clean Ru(0001), reaction Ru(EtCp)2 → Ru(EtCp)* + EtCp* (Ru(EtCp)2 = bis(ethylcyclopentadienyl)ruthenium), in-plane cell area 1.01 nm² by r²SCAN+rVV10 (remark: not checked against measurements) -> reaction energy from the separated reactants to the adsorbed products -3.90 eV
clean Mo(110), reaction MoO2Cl2 → MoO2Cl* + Cl* at a full inhibitor layer of trichloro(propyl)silane (bound by Si(nPr)Cl3 → SiC3H7* + 3 Cl*; 2.0 per nm²), in-plane cell area 1.54 nm² by optB88-vdW//r²SCAN+rVV10 (remark: not checked against measurements; the inhibitors move aside, over an unknown barrier) -> reaction energy from the separated reactants to the adsorbed products -1.21 eV
CHCCHCHCCH* fragmentation step giving CHCCHCHC* + CH* on an W(110) slab by optB88-vdW//rev-vdW-DF2 (remark: not checked against measurements) -> ΔE of reaction with adsorbates at infinite separation -0.05 eV
elementary step C2H5* + * → CH3CH* + H* on C54-TiSi2(111) with Si termination by optB88-vdW//rev-vdW-DF2 (remark: not checked against measurements) -> ΔE of reaction with adsorbates at infinite separation 0.38 eV
OH-covered a-SiO2 with 4.1 OH nm⁻², reaction O-H* + (O)2SiCl2* → (O)3SiCl* + HCl (later ligand exchange; following O-H* + SiCl4 → O-SiCl3* + HCl and then O-H* + O-SiCl3* → (O)2SiCl2* + HCl; the grafted Si is bonded to two O of the surface), in-plane supercell area 1.45 nm² by RPBE//r²SCAN+rVV10 (remark: not checked against measurements; may be largely strain; one patch of a glass that a learned potential made) -> reaction energy including product desorption 0.97 eV, E_rxn, adsorbed final state, no desorption 1.03 eV, E_des of the gaseous product -0.06 eV
the reaction CH2C(CH2)OH* → CH2C(CH2)O* + H* on Ir(111) by optB88-vdW//rev-vdW-DF2 (remark: not checked against measurements) -> ΔE of reaction with adsorbates at infinite separation -0.38 eV
CH3CH2CHC* → CH3CHCHC* + H* on Rh(111) by r²SCAN+rVV10//rev-vdW-DF2 (remark: not checked against measurements; the slab's lower magnetic state isn't used) -> ΔE of reaction with adsorbates at infinite separation -0.05 eV
the reaction CH2NH2* → CH2NH* + H* on Si-terminated tetragonal MoSi2(112) by RPBE//rev-vdW-DF2 (remark: not checked against measurements) -> ΔE of reaction with adsorbates at infinite separation -0.16 eV
AlN(0001) with three NH2 and one NH3 per four surface Al atoms, reaction N-H* + Ru(EtCp)(NC4H4) → N-Ru(EtCp)* + pyrrole (Ru(EtCp)(NC4H4) = (ethylcyclopentadienyl)(pyrrolyl)ruthenium), in-plane cell area 1.00 nm² by HSE06-D3(BJ)//r²SCAN+rVV10 (remark: not checked against measurements; the polar slab has an unscreened field) -> reaction energy from the separated reactants to the separated products, with the surface annealed 0.89 eV